Within HISS, a single germanium vacancy near the boundary between SiO2 and (001) Si0.5Ge0.5 pseudomorphically strained to silicon (Si0.5Ge0.5 side of interface 1, d = 4.9 Å, NN = 2 Ge + 2 Si) (remark: one site in one model; the defect moves or rebonds away from this site; its rebonding leaves an atom further out short of a bond; not converged with the cell's size; the same calculation in HSE06 missed its lab check) is found to have a -1/-2 trap level above the Si0.5Ge0.5 valence band edge of 0.53 eV.